Simulation summary

gas-phase ion-pair formation e⁻ + FeCp(CO) → FeCp⁻ + CO⁺ + e⁻ by ωB97M-V//ωB97X-D3(BJ) (remark: not checked against measurements) => thermochemical threshold energy at 0 K 15.03 eV
the gas-phase dissociative ionization e⁻ + C2H5F → C2H5⁺ + F + 2 e⁻, parent molecule: fluoroethane by PBE0-D3(BJ)//ωB97X-D3(BJ) => thermochemical threshold energy at 0 K 12.85 eV
gas-phase reaction e + AlHI$_2$ → AlI$_2$ + H⁺ + 2e by CCSD(T)//ωB97X-D3(BJ) (remark: not checked against measurements) => thermochemical threshold energy at 0 K 17.01 eV
gas-phase dissociative ionization e⁻ + NbEtF4 → NbEtF3 + F⁺ + 2 e⁻ by B2GP-PLYP-D3(BJ)//ωB97X-D3(BJ) (remark: not checked against measurements) => thermochemical threshold energy at 0 K 22.75 eV
the gas-phase dissociative ionization e⁻ + PH2(NEt2) → PH(NEt2)⁺ + H + 2 e⁻ by B2GP-PLYP-D3(BJ)//ωB97X-D3(BJ) (remark: not checked against measurements) => thermochemical threshold energy at 0 K 9.44 eV
electron-induced heterolytic cleavage TaCl$_4$(OH) → TaCl$_3$(OH)⁺ + Cl⁻ in the gas phase by B2GP-PLYP-D3(BJ)//ωB97X-D3(BJ) (remark: not checked against measurements) => thermochemical threshold energy at 0 K 7.00 eV
the gas-phase dissociative electron attachment e⁻ + GeHF → GeF + H⁻ by ωB97M-V//ωB97X-D3(BJ) (remark: not checked against measurements) => thermochemical threshold energy at 0 K 2.04 eV
the gas-phase ion-pair formation e⁻ + SiCl(OH)2 → SiCl(OH)⁺ + OH⁻ + e⁻ by r2SCAN-D4//ωB97X-D3(BJ) (remark: not checked against measurements) => thermochemical threshold energy at 0 K 11.15 eV
the gas-phase ion-pair formation e⁻ + SbH2(SiH3) → SbH(SiH3)⁺ (rearranged) + H⁻ + e⁻ by r2SCAN-D4//ωB97X-D3(BJ) (remark: not checked against measurements) => thermochemical threshold energy at 0 K 10.20 eV
gas-phase electron–SbOBr$_3$ collision process yielding the SbBr$_3$⁺ fragment ion, a neutral O atom and 2 free electrons by PBE0-D3(BJ)//ωB97X-D3(BJ) (remark: not checked against measurements) => thermochemical threshold energy at 0 K 11.85 eV
gas-phase dissociative ionization e⁻ + Ir(iPr-amd)(CO)2 → Ir(iPr-amd)(CO) + CO⁺ + 2 e⁻, iPr-amd: N,N'-diisopropylacetamidinato by PBE0-D3(BJ)//ωB97X-D3(BJ) (remark: not checked against measurements) => thermochemical threshold energy at 0 K 17.01 eV
gas-phase dissociative ionization e⁻ + InMe2(SiH3) → InMe(SiH3) + CH3⁺ + 2 e⁻ by PBE0-D3(BJ)//ωB97X-D3(BJ) (remark: not checked against measurements) => thermochemical threshold energy at 0 K 12.56 eV
gas-phase dissociative ionization e⁻ + CoCl2(NMe3) → CoCl(NMe3) + Cl⁺ + 2 e⁻ by PBE0-D3(BJ)//ωB97X-D3(BJ) (remark: not checked against measurements) => thermochemical threshold energy at 0 K 16.82 eV
gas-phase dissociative ionization e⁻ + TaCl5(NHMe2) → TaCl4(NHMe2) + Cl⁺ + 2 e⁻ by PBE0-D3(BJ)//ωB97X-D3(BJ) (remark: not checked against measurements) => thermochemical threshold energy at 0 K 16.65 eV
the gas-phase dissociative electron attachment e⁻ + ZrCp(OH) → ZrCp + OH⁻ by B2GP-PLYP-D3(BJ)//ωB97X-D3(BJ) (remark: not checked against measurements; a ground state's spin is unsure) => thermochemical threshold energy at 0 K 4.08 eV
NHCl⁻ + H dissociation channel of electron attachment to an isolated NH$_2$Cl molecule by PBE0-D3(BJ)//ωB97X-D3(BJ) (remark: not checked against measurements) => thermochemical threshold energy at 0 K 2.65 eV